optB88-vdW on rev-vdW-DF2 geometries run on bare (111)-oriented gold surface, ordered monolayer of the phosphonic acid C4H11O3P (R-PO(OH)2 → RPO3* + H2, R = butyl), 3.92 molecules per square nanometre, with 2 in the computational cell (remark: not checked against measurements; noisy by about 0.05 eV; without the herringbone reconstruction) finished: work function of the surface without the monolayer = 5.51 eV
BEEF-vdW on rev-vdW-DF2 geometries run on bare (110)-oriented tantalum surface, ordered monolayer of the carboxylic acid C3H6O2 (R-COOH → RCOO* + ½ H2, R = ethyl), 4.35 molecules per square nanometre, with 1 in the computational cell (remark: not checked against measurements) finished: work function of the surface without the monolayer = 5.01 eV
optB88-vdW on rev-vdW-DF2 geometries run on bare (111)-oriented nickel surface, ordered monolayer of the thiol C6HF5S (R-SH → RS* + ½ H2, R = pentafluorophenyl), 3.85 molecules per square nanometre, with 2 in the computational cell (remark: not checked against measurements; noisy by about 0.05 eV) finished: work function of the surface without the monolayer = 5.38 eV
BEEF-vdW on rev-vdW-DF2 geometries run on bare (111)-oriented aluminum surface, ordered monolayer of the thiol C12H26S (R-SH → RS* + ½ H2, R = dodecyl), 3.63 molecules per square nanometre, with 1 in the computational cell (remark: not checked against measurements) finished: work function of the surface without the monolayer = 4.28 eV
rev-vdW-DF2 run on bare RuO2(110), ordered monolayer of the alcohol C8H18O (R-OH → RO* + H*, R = octyl, H* on a surface anion), 2.55 molecules per nm², 1 per cell (remark: not checked against measurements; r2SCAN+rVV10's magnetism here may be an artefact) finished: work function of the surface without the monolayer = 5.68 eV
optB88-vdW on rev-vdW-DF2 geometries run on bare WC(0001), ending in W, ordered monolayer of the phosphonic acid C8H19O3P (R-PO(OH)2 → RPO3H* + ½ H2, R = octyl), 3.42 molecules per square nanometre, with 1 in the computational cell (remark: not checked against measurements; noisy by about 0.05 eV) finished: work function of the surface without the monolayer = 5.07 eV
BEEF-vdW on rev-vdW-DF2 geometries run on bare (111)-oriented iridium surface, ordered monolayer of the carboxylic acid C7H6O2 (R-COOH → RCOO* + ½ H2, R = phenyl), 4.49 molecules per square nanometre, with 2 in the computational cell (remark: not checked against measurements) finished: work function of the surface without the monolayer = 5.72 eV
BEEF-vdW on rev-vdW-DF2 geometries run on bare (0001)-oriented titanium surface, ordered monolayer of the carboxylic acid C13H26O2 (R-COOH → RCOO* + ½ H2, R = dodecyl), 3.85 molecules per square nanometre, with 2 in the computational cell (remark: not checked against measurements; r2SCAN+rVV10's magnetism here may be an artefact) finished: work function of the surface without the monolayer = 4.53 eV
rev-vdW-DF2 run on bare θ-TaN(0001), ending in Ta, ordered monolayer of the amine C10H6F17N (R-NH2 → RNH2*, R = 1H,1H,2H,2H-perfluorodecyl), 2.69 molecules per nm², 1 per cell (remark: not checked against measurements) finished: work function of the surface without the monolayer = 5.29 eV
optB88-vdW on rev-vdW-DF2 geometries run on bare tetragonal W2N(001), of the β-Mo2N type, ordered monolayer of the amine C8H19N (R-NH2 → RNH2*, R = octyl), 3.64 molecules per nm², 2 per cell (remark: not checked against measurements; noisy by about 0.05 eV) finished: work function of the surface without the monolayer = 4.23 eV
optB88-vdW on rev-vdW-DF2 geometries run on bare Ag(111), ordered monolayer of the phosphonic acid C6H7O3P (R-PO(OH)2 → RPO3* + H2, R = phenyl), 3.47 molecules per nm², 1 per cell (remark: not checked against measurements; noisy by about 0.05 eV) finished: work function of the surface without the monolayer = 4.77 eV
BEEF-vdW on rev-vdW-DF2 geometries run on bare (110)-oriented tungsten surface, ordered monolayer of the carboxylic acid C13H23F3O2 (R-COOH → RCOO* + ½ H2, R = 12,12,12-trifluorododecyl), 3.54 molecules per square nanometre, with 1 in the computational cell (remark: not checked against measurements) finished: work function of the surface without the monolayer = 5.06 eV